Calculated properties

wurtzite ZnSe (#186), neutral vacant Zn site, 36-atom supercell by PBE+D3 (remark: doubtful) -> total spin magnetic moment of the cell 0.465 μ_B, largest local magnetic moment (spin contribution) 0.086 μ_B
wurtzite AlAs, neutral vacant Al site, 36-atom supercell by r2SCAN (remark: doubtful: the moment doesn't fit the electron count, so bands are partly filled on this k-mesh) -> total spin magnetic moment of the cell 1.5 μ_B, largest local magnetic moment (spin contribution) 0.299 μ_B
Zn2MgO3 (#25), O-site N (site 4 of 4), on 1 of 24 sublattice sites by PBE -> total spin magnetic moment of the cell 1 μ_B, largest local magnetic moment (spin contribution) 0.506 μ_B
ferroelectric TaLiO3, neutral Li interstitial, 40-atom supercell by r²SCAN+D3(BJ) (remark: doubtful) -> total spin magnetic moment of the cell 0.000 μ_B, largest local magnetic moment (spin contribution) 0.000 μ_B
WSSe, S-site P in a sheet, on 1 of 12 sublattice sites by PBEsol -> total spin magnetic moment of the cell 1 μ_B, largest local magnetic moment (spin contribution) 0.165 μ_B
Al4TeSeS2 (P3m1), Sn substituting for Al (site 3 of 4), 1 in 16 by LDA (remark: doubtful) -> total spin magnetic moment of the cell 0.000 μ_B, largest local magnetic moment (spin contribution) 0.000 μ_B
Mg5ZnO6 (C2/m), N substituting for O (next to 5 Mg and 1 Zn), 1 in 12 by PBE -> total spin magnetic moment of the cell 0.999 μ_B, largest local magnetic moment (spin contribution) 0.412 μ_B
BaSrTi2O6 (P4mm), P substituting for O (site 2 of 4), 1 in 24 by PBE -> total spin magnetic moment of the cell 1 μ_B, largest local magnetic moment (spin contribution) 0.307 μ_B
Cr2MnS4 (#141), Mn-site Bi, on 1 of 4 sublattice sites by LDA (remark: doubtful: the moment doesn't fit the electron count, so bands are partly filled on this k-mesh) -> total spin magnetic moment of the cell 9.641 μ_B, largest local magnetic moment (spin contribution) 4.021 μ_B
Ga3Al2As5 (Cm), neutral As vacancy (site 1 of 3), 30-atom cell by r2SCAN (remark: doubtful: the moment doesn't fit the electron count, so bands are partly filled on this k-mesh) -> total spin magnetic moment of the cell 0.778 μ_B, largest local magnetic moment (spin contribution) 0.086 μ_B
Zn5S4Te (#119), S-site I (site 1 of 2), doped with 25% iodine by LAK -> total spin magnetic moment of the cell 0.972 μ_B, largest local magnetic moment (spin contribution) 0.264 μ_B
willemite-II Si3N4 (#220), Si-site Al, doped with 16.7% aluminum by PBE (remark: doubtful) -> total spin magnetic moment of the cell 0.013 μ_B, largest local magnetic moment (spin contribution) 0.001 μ_B